Formula  Symmetry  Case  Functional  Result
La2PI2  P-3m1  freestanding sheet, 3 layers  LDA (VWN)  density of states within about 0.2 eV of the Fermi energy 0.368 states/eV per atom
In2Ga2STe3  P3m1  -  r2SCAN+D3(BJ)  enthalpy of formation -0.5 eV per atom